With DFT (PBE), we obtain for ScV<sub>2</sub>N<sub>2</sub>Cl (#187) a density of states N(E) averaged over approximately E<sub>F</sub> ± 0.2 eV of 0.749 states/eV per atom.
Calculations on ordered In<sub>0.5</sub>Ga<sub>0.5</sub>P<sub>0.5</sub>Sb<sub>0.5</sub> (#160) (ε<sub>biax</sub> = -1% in the (0001) plane) with DFT (PBEsol) yield a minimum optical phonon frequency ω<sub>min</sub> at the Γ point (imaginary modes negative) of 28.56 cm⁻¹.
With DFT (PBE), we obtain for TiVO<sub>3</sub> (#148) (ε<sub>biax</sub> = -1% in the (0001) plane) (remark: not the ground state) an ε<sub>⊥</sub> (normal to the (0001) plane) of 1.009 %.
With PET-OMAD-S (machine-learned potential), we obtain for HgZnS2 (P63mc) a minimum optical phonon frequency ω<sub>min</sub> at the Γ point (imaginary modes negative) of 26.08 cm⁻¹.